isolated Zr adatom at the A-type step (square microfacet) of Ir(111) by RPBE (remark: the same calculation in r2SCAN+rVV10 missed its lab check on barriers) → E$_a$ for hopping on the upper terrace 0.371 eV, step-edge diffusion barrier (hopping along the step's foot) 0.588 eV, step-edge crossing barrier for a downward hop, referenced to the adatom at the upper edge 0.756 eV, Ehrlich–Schwoebel barrier for hopping (step-descent saddle energy minus terrace saddle energy) 0.562 eV, step-descent barrier by exchange, from the upper step edge 0.708 eV, E$_{ES}$ (exchange), descent saddle relative to terrace saddle 0.514 eV